Computed values

CoSc (Pm-3m) | DFT (r2SCAN) | C11 204 GPa | C12 49.7 GPa | C44 60.1 GPa